DFT results

Calculations on Y(0001) bonded to TaN(001) (rock salt type) with r2SCAN+rVV10 yield a spacing of 2.29 Å.